Compound; Symmetry; System; Method; Remark; Result
reaction Rh(acac)(cod)* + H* → Rh(cod)* + Hacac* on Rh(111) precovered with 5.1 H per nm²; -; 1.57 nm² cell, Hacac: acetylacetone (enol), acac: acetylacetonate, cod: 1,5-cyclooctadiene; harmonic transition-state theory on RPBE//rev-vdW-DF2; "a lower path, on which other bonds change too, may exist; may be too fast, as any rise to the separated fragments isn't counted"; "log10(kf/s⁻¹) at 200 °C, per site at unit coverages 3.1; log10(kf/s⁻¹) at 300 °C, per site at unit coverages 5.2; log10(kf/s⁻¹) at 400 °C, per site at unit coverages 6.6"
wz-ZnO with In and compensating vacancies on 8.33% and 4.17% of the cation lattice sites, respectively; -; no applied stress, one SQS realization with cell contents Zn42In4O48, uniformly poled (one domain); HSE06; the same calculation in r2SCAN+rVV10 missed its lab check; "d33 23.8 pm/V; d31 -8.7 pm/V; d15 -9.4 pm/V; thin-film piezoelectric coefficient d33,f along c, substrate-clamped 13.51 pm/V"
amorphous ternary oxide containing gallium and zinc in a mole ratio of 1 to 5; -; "Zn atom (bonded to 3 O and 1 H; to 4 O without the defect; 2.12 Å from the defect) at an O vacancy holding one H (charge +1; as H on metal; the missing O was bonded to 1 Ga and 2 Zn; nearest metals Ga at 1.7 Å, Zn at 1.9 Å, Zn at 2.1 Å, Ga at 3.2 Å and Zn at 3.2 Å)"; LAK on r²SCAN geometries; "such values missed their lab check; a learned potential made the glass"; nuclear quadrupole coupling constant C_Q of ⁶⁷Zn 44.0 MHz
bixbyite In2O3; Ia-3, no. 206; Au on the In site, charge +1, spin 1/2, on the In site with 6 O at a mean 2.18 Å, about Ci symmetry, nucleus: In with 6 O at 2.12 to 2.27 Å, 3.38 Å from the atom with the most spin, mean of 2 alike; PBEsol on HSE06 geometries; "this charge is never the stable one; the isotropic part lacks core polarization"; "A_iso(¹¹⁵In) -40.2 MHz; ¹¹⁵In dipolar hyperfine coupling T (A∥ = A_iso + 2T) 1.40 MHz"